First-principles data

According to DFT-r2SCAN, Sn substituting for In (next to 4 Sb) in In3NSb2 (I-4m2) (1 in 15) has a N(E) within ~0.4 eV of E_F of 0.188 states/eV per atom.
At the r²SCAN+D3(BJ) level, the neutral point defect V_Zr (site 2 of 3) in Zr3TiAs4 (P3m1) (32-atom cell) shows a N(E) within ~0.4 eV of E_F of 0.423 states/eV per atom.